Calculated properties

Task: estimate the r²SCAN+rVV10 result for Ca11GaSb9 (Iba2).
Answer: electron DOS effective mass 5.3 m_e, effective conduction band density of states (300 K) 3.1e+20 cm^-3, splitting between the lowest and second-lowest conduction bands 0.00 eV, effective mass of holes 0.49 m_e, m*_DOS,h 1.5 m_e and VB effective density of states at 300 K 4.7e+19 cm^-3

Q: What does r²SCAN+rVV10 give for Rb2Cd2Se2S (C2/m)?
A: The electron effective mass at 14° from c* is 0.31 m_e and the conduction-band effective mass normal to that direction is 0.23 m_e.

Task: estimate the r²SCAN shifted to the HSE06 gap result for NaEu(SO4)2 (P21/m).
Answer: refractive index at 589 nm nearly normal to the ac plane 1.67, index of refraction at 589 nm for light polarized 40° from the c-axis 1.77 and refractive index at 589 nm in a direction 47° from the a axis 1.88

Task: estimate the r²SCAN+rVV10 result for C₃HAg₂N₃O₃ (C2/c).
Answer: bulk-to-shear modulus ratio 2.66, longitudinal elastic wave velocity (v_l) 4.34 km/s, shear wave velocity 2.17 km/s, Debye-averaged speed of sound 2.43 km/s, Debye temperature θ_D 327 K and lower limit of lattice thermal conductivity 0.98 W m-1 K-1

Task: estimate the DFT-r2SCAN result for intermetallic Zr₅VAu₂ (P4̄m2) (remark: metallic, and in good metals electrons carry most of the heat).
Answer: bulk-to-shear modulus ratio 2.04, longitudinal elastic wave velocity (v_l) 4.72 km/s, shear wave velocity 2.57 km/s, Debye-averaged speed of sound 2.86 km/s, Debye temperature θ_D 314 K and lower limit of lattice thermal conductivity 0.74 W m-1 K-1

Task: estimate the r²SCAN+rVV10 result for PoRb₂Se₄ (C2/m).
Answer: atomic volume 32.5 Å3/atom

Task: estimate the DFT-r2SCAN result for intermetallic PrRhZn (Pnma).
Answer: NN Rh–Zn separation 2.62 Å and NN Pr–Rh separation 2.87 Å

Task: estimate the DFT-r2SCAN result for Hf₂MnSi₂ (hafnium manganese silicide) (C2/m).
Answer: atomic volume 16.1 Å3/atom

Task: estimate the r²SCAN+rVV10 result for CuPt₂Te₄ (copper platinum telluride) (Cmmm).
Answer: electronic DOS at the Fermi energy 0.28 per eV per atom

Q: What does DFT-r2SCAN give for NbVCu2Si4 (P4mm)?
A: The intraband plasma frequency is 1.79 eV, the Fermi velocity v_F (rms) is 3.10 ×10⁵ m/s, the figure of merit ρ_0λ is 56.3 ×10⁻¹⁶ Ω m², the lowest Drude plasma frequency is 1.69 eV, the maximum Drude plasma frequency is 1.98 eV and the best-axis ρλ is 49.2 ×10⁻¹⁶ Ω m².

Task: estimate the DFT-r2SCAN result for intermetallic Sc₁₃Mg₃ (Amm2).
Answer: intraband plasma frequency 1.56 eV, Fermi velocity v_F (rms) 1.50 ×10⁵ m/s, figure of merit ρ_0λ 33.5 ×10⁻¹⁶ Ω m², lowest Drude plasma frequency 1.20 eV, maximum Drude plasma frequency 2.02 eV and best-axis ρλ 20.2 ×10⁻¹⁶ Ω m²

Task: estimate the r²SCAN+U+rVV10 result for TlCdFe₂Cl₈ (thallium cadmium iron chloride) (P1).
Answer: electron DOS effective mass 10 m_e, effective conduction band density of states (300 K) 8.2e+20 cm^-3, energy separation to the next conduction band of the same spin 0.04 eV, exchange splitting between the conduction band minima of the two spin channels 1.97 eV, effective mass of holes 16 m_e and m*_DOS,h 7.3 m_e